{"compound": "cubic F6LiW", "space_group": "Fm-3m", "system": "Mg_Li, on 1 of 4 sublattice sites", "method": "DFT-r2SCAN", "remark": "doubtful: the average over energy may be far from the value at the Fermi level itself, and can even change the other way", "average DOS within approximately ±0.4 eV of the Fermi level [states/eV per atom]": 0.917}